DFT results

compound & space group & system & theory & remark & result \\
\hline
reaction [La(C6H4O2)(H2O)7]⁺ ⇌ [La(C6H4O2)(OH)(H2O)4] + 2 H2O + H⁺ in aqueous solution & - & ligand, in any protonation state: catecholate & ωB97M-V/C-PCM//B3LYP-D4 with no outer waters and a literature proton hydration energy & the same calculation in ωB97M-V/SMD missed its lab check & acidity constant pK_a at 25 °C 12.5 \\
amorphous In-Ga-O with In:Ga = 2:1 & - & O atom (bonded to 2 In and 1 Ga; 3.15 Å from the defect) at an O vacancy holding two H (charge +2; as one H on metal and a hydroxyl; the missing O was bonded to 1 In and 2 Ga; nearest metals Ga at 1.8 Å, Ga at 2.0 Å, In at 2.6 Å, In at 3.3 Å and In at 3.3 Å) & r²SCAN & not checked against measurements; a learned potential made the glass; includes a lasting rearrangement of the glass; without the cell's charged background, about 0.2 eV higher per unit of positive charge; with the core hole its sign may differ & O 1s XPS binding energy shift (initial-state approximation) referenced to the mean of all O sites in the defect-free film 0.35 eV; initial-state oxygen 1s core-electron binding energy minus that of the same atom without the defect 0.15 eV \\
low-density a-InGaZnO4 (4.75 g/cm³) with interstitial H & - & N = 168 atoms, sample 8, E_F − E_CBM = 0, with respect to ½H2 & HSE06 (relaxed in HSE06) & a learned potential made the glass; the activation energy is too high, to judge by measurements & ΔE_f(min) + ΔE_m(long-range) for charge state +1 0.51 eV \\
clean GaN(10-10) surface & - & surface N atom (bonded to 3 Ga, and to C of the adsorbate; level with the adsorbate-free surface's top heavy atom) beside intact adsorbed CO, adsorbed at a surface density of 1.01 × 10¹⁴ per cm² & HSE06 ΔSCF on r2SCAN+rVV10 geometries & its lab check passed, but had no case like this & binding energy E_b of the nitrogen 1s level with respect to the vacuum level of the surface without adsorbates (calibrated to one measured line) 401.89 eV; N 1s core-level shift with respect to the substrate line 0.10 eV \\
single platinum adatom at an A-type step, with its square microfacet, on Cu(111) & - & - & transition-state theory on PBEsol with r2SCAN+rVV10's prefactor & the same calculation in r2SCAN+rVV10 missed its lab check on barriers; the adatom is metastable, as it's lower once it enters or rearranges the surface & step-down hop rate per path at 25 °C 5.8e-07 s⁻¹; step-down hop rate per path at 100 °C 0.0029 s⁻¹; step-down hop rate per path at 250 °C 49 s⁻¹; step-down hop rate per path at 400 °C 11000 s⁻¹ \\
Si2H6 adsorbed on a MnP-type RhSi(011) slab (axes b < a < c), Si-terminated and precovered with 12.6 Si per nm² & - & supercell area of 1.58 nm² & rev-vdW-DF2 & this method missed its lab check on clean surfaces; an adsorbed state may be short-lived; the search may have missed a lower arrangement of the layer; the clean surface was searched harder than the layer; it binds differently on the clean surface & adsorption energy relative to that on the clean surface (positive = destabilized) 0.42 eV \\
tetragonal (P42/nmc) ZrO2 with Sr on 6.25% of the cation sites and W on 6.25% of the cation sites & - & stress-free, one quasi-random Zr28Sr2W2O64 cell & r2SCAN+rVV10 & - & cell volume normalised by the number of cation sites 34.33 Å3 \\
Os & P6_3/mmc & vacancy-assisted Cd migration, occupying the Os lattice site, associated with a missing Os atom & r²SCAN & this method missed its lab check on differences between solutes & diffusion activation energy at the equilibrium vacancy concentration 5.82 eV; extrinsic diffusion activation energy (fixed vacancy concentration) 2.54 eV \\
ZrB2 & P6/mmm & Ir solute, chemical-potential range limited by precipitation of the pure elements or by vacancies forming spontaneously, without other compounds as competing phases & r²SCAN & not checked against measurements; may not be converged with the cell's size; this route is in doubt & equilibrium activation energy for diffusion by the interstitial mechanism, relative to its most stable site (Zr-rich limit) 8.51 eV; equilibrium activation energy for diffusion by the interstitial mechanism, relative to its most stable site (B-rich limit) 9.01 eV \\
subsurface interstitial N under the stepped Rh(211) surface & - & the most weakly bound atom of an adsorbed layer of 5.6 N atoms/nm² (4 per cell), with the others left on the surface, most stable site 2.15 to 4.3 Å deep & rev-vdW-DF2 & - & largest shift in a host atom's position caused by all nitrogen atoms in the cell 0.23 Å; total host strain energy E_strain from all N atoms in the cell 1.10 eV \\
CH3C(CH2)NH2 adsorbed on η2-CuAl(001) terminated by Al and Cu (axes b < c < a) & - & - & rev-vdW-DF2 & - & minimum adsorbate–surface C–Al distance 2.04 Å; minimum adsorbate–surface N–Al distance 2.04 Å; length of the longest C-C bond within the adsorbed species 1.54 Å; d_C–N of the adsorbed species 1.54 Å \\
reaction RuCl4* + Si* → RuCl3* + SiCl* on Ru/Si-terminated CsCl-type RuSi(110) precovered with 14.4 Si per nm² & - & supercell area of 0.97 nm² & r2SCAN+rVV10//rev-vdW-DF2 & the same calculation in rev-vdW-DF2 missed its lab check on clean surfaces' barriers; the surface itself rearranges; only an estimate, as no saddle converged; it binds differently on the clean surface & change in transition-state energy from the clean surface, with both energies relative to the gas 2.89 eV \\
clean AlN(10-10) surface & - & N atom (in C2H8NSi; bonded to 2 C and Si, and to Al of the surface) of reacted SiH3(NMe2) (split into C2H8NSi (on Al and N) and H (on Al)), adsorbed at a surface density of 1.08 × 10¹⁴ per cm² & r2SCAN on r2SCAN+rVV10 geometries & other products may be lower & ground-state q_Bader(N) -1.57 e; Bader charge of N with the core hole (hole charge included) -1.38 e; screening electrons gained by the adsorbate with the core hole (Bader count, which overstates charge transfer) 0.19 \\
otherwise hydrogen-covered silicon (110) surface & - & reaction I* + H* → HI(g) (recombinative desorption) at two top atoms that face each other across a trough (Si-I and Si-H), 1.25 nm² supercell & RPBE//r2SCAN+rVV10 & r2SCAN+rVV10 missed its lab check on barriers; no saddle was found & reaction barrier 2.57 eV \\
cubic GaAs & - & complex formed by an As monovacancy and Ga-site Be, m = 1 μB (q = +1) and 0 μB (q = 0), metastable geometry for q = +1 and 0 & DD-r2SCAN & one charge is never the lowest (negative U) & total mass-weighted distortion ΔQ (+1/0) 9.39 amu^½ Å; maximum atomic displacement between charge states +1 and 0 0.85 Å \\
bixbyite In2O3 & Ia-3 & Mo on In's site next to interstitial F, charge 0, spin 1, on the In site with 6 O at a mean 2.19 Å, about C1 symmetry, nucleus: Mo with 6 O at 1.96 to 2.17 Å and 1 F at 2.07 Å, part of the defect and with the most spin & r2SCAN on HSE06 geometries & - & spin-up minus spin-down electron count in the atom's Voronoi cell 1.612 electrons \\